## gas-phase reaction SiCl3(hfac) → SiCl3 + hfac, hfac: hexafluoroacetylacetonato
a collision-limit estimate on CCSD(T)//PBE0-D3(BJ) results
remark: not checked against measurements
log10 of an upper bound on the high-pressure rate constant in s⁻¹ (200 °C): -25.4
log10 of an upper bound on the high-pressure rate constant in s⁻¹ (300 °C): -17.3
log10 of an upper bound on the high-pressure rate constant in s⁻¹ (400 °C): -11.6

## (O2)_i in amorphous In–Ga–Zn–O (In:Ga:Zn = 1:1:4), mean over near-void sites
HSE results
remark: a learned potential made the glass; not checked against measurements, and a related check on crystals missed
effective correlation energy U: 0.50 eV

## cubic indium phosphide (space group F-43m), Sr_In
r2SCAN+rVV10 results
unpaired electrons (charge +1): 0.0
unpaired electrons (charge 0): 1
unpaired electrons (charge -1): 0.0

## pair of neutral N and V atoms in vacuum, lowest-energy electronic solution found, classical scattering integral over the repulsive part of the pair potential, energy as ECM
scalar-relativistic CCSD(T) results
remark: not checked against measurements
momentum-transfer cross section (at 100 eV): 1.90 Å²
momentum-transfer cross section (at 300 eV): 1.14 Å²
momentum-transfer cross section (at 1000 eV): 0.531 Å²
momentum-transfer cross section (at 3000 eV): 0.215 Å²

## reaction WO2(NH2)2(g) + e⁻ → WO(NH2)2⁻(g) + O(g)
PBE0-D3(BJ)//ωB97X-D3(BJ) results
remark: not checked against measurements
thermochemical threshold energy at 0 K: 6.64 eV

## adsorbate-free Ru (0001) facet, Cl atom (in BCl2; bonded to B, and to Ru of the surface; one of 2 alike) of the adsorbed product of the step BCl3 → BCl2* + Cl*, at a coverage of 0.99/nm²
PBEsol ΔSCF on r2SCAN+rVV10 geometries results
remark: not checked against measurements; the product may have lower forms
core-level Cl 2p3/2 binding-energy shift (relative to Cl bonded to B in gaseous BCl3, after adding the adsorbate-free surface's work function): -2.54 eV

## amorphous In-Ga-Zn oxide (In:Ga:Zn = 2:1:1), O atom (bonded to 1 In, 1 Ga and 2 Zn; 3.17 Å from the defect) at interstitial H (charge +1; as a hydroxyl; nearest metals Ga at 2.5 Å, Zn at 2.6 Å, In at 2.7 Å, Zn at 2.8 Å and In at 3.0 Å)
r²SCAN results
remark: such values missed their lab check; a learned potential made the glass; includes a lasting rearrangement of the glass; the sign means little, as η is near 1
quadrupole coupling C_Q of ¹⁷O: -3.07 MHz
field-gradient asymmetry η: 0.94

## zinc-blende Si0.5Ge0.5, Cu_i, an ordered alloy, charge 0, spin 1/2, about Td symmetry, nucleus: Si with 4 Ge at 2.41 to 2.44 Å and 1 Cu at 2.45 Å, 2.45 Å from the atom with the most spin, mean of 4 alike
HSE results
remark: probably depends on the cell's size; the isotropic part lacks core polarization
isotropic ²⁹Si hyperfine coupling a: -30.1 MHz
axial ²⁹Si hyperfine coupling b (A∥ = a + 2b): 0.12 MHz

## CN* → C* + N* on Co/Si-terminated CoSi(100)
rev-vdW-DF2 results
remark: not checked against measurements; the surface itself rearranges
reaction energy (each species adsorbed separately): 1.06 eV

## gaseous GeCl(NH2)3, name: triaminochlorogermane
B2GP-PLYP-D3(BJ)//ωB97X-D3(BJ) results
remark: not checked against measurements
vertical ionization energy: 9.83 eV
adiabatic ionization energy: 8.97 eV
adiabatic electron affinity: 0.02 eV
anion vertical detachment energy: 2.25 eV

## 3R-molybdenum disulfide (space group R3m), Cu_Mo, using elemental reference phases for the atomic chemical potentials
r2SCAN+rVV10 with HSE06 band edges results
remark: not checked against measurements
formation energy with Fermi level in mid gap: 5.79 eV
most stable charge with Fermi level in mid gap: -1 e

## Sr-site-substituted SrTiO3 in the perovskite structure (1 Ba per 4 f.u.), (001) film clamped to the lattice of SrVO3, space group Cmm2, pseudocubic axes a ≤ b
PBEsol on r2SCAN+rVV10 geometries results
remark: not checked against measurements; for one orientation of the dopants
mean Born effective charge of Ba along a: 2.74 e
mean Born effective charge of Ba along b: 2.76 e
mean Born effective charge of Ba along c: 2.83 e
mean Born effective charge of Sr along a: 2.55 e
mean Born effective charge of Sr along b: 2.54 e
mean Born effective charge of Sr along c: 2.66 e